DFT results

At the HSE06 level, cubic Ca2 Cs1 H6 Rb1 (Fm-3m, #225) shows a formation energy from the elements of -0.4 eV per atom.
At the PET-OMAD-S (machine-learned potential) level, Y_La (12-fold site) in tetragonal Bi1 Cu2 La5 (I4/mcm, #140) (1 in 20) (remark: doubtful: the cells may differ in a second way, such as a distortion that only some of them made, so their differences needn't come from the stated change) shows an energy of substitution of 0.0 eV.
According to HSEsol, monoclinic Nb11 Ta1 (P2/m, #10) has a N(E) within ~0.4 eV of E_F of 1.194 states/eV per atom.
At the OFR2 level, trigonal Hg2 Te3 Zn1 (P3m1, #156) shows a computed electronic band gap of 0.0 eV.